Simulation summary

the bond-breaking step H2O2* → OOH* + H* on oxygen-precovered molybdenum (110), 10.7 O nm⁻² (1.12 nm² cell) was studied in rev-vdW-DF2 (remark: this method missed its lab check on clean surfaces' barriers; the layer rearranges into a lower form than its reference; a bond is so stretched that an adsorbate may be little more than its pieces; a pose with a barely broken bond is lower; includes a transfer of charge that depends on the cell, and is probably overstated; an adsorbed state may be short-lived; the layer has a lower arrangement that the search missed; only an estimate, as no saddle converged), where its E_a of the reverse step, with the products adsorbed apart as the reference equals 2.04 eV.
Within RPBE//rev-vdW-DF2, the elementary step H2O2* → 2 OH* on an Ir(111) slab with 1.9 EtCp/nm² precoverage (1.61 nm² cell) is found to have an E_a of the reverse step, with the products adsorbed apart as the reference of 2.19 eV.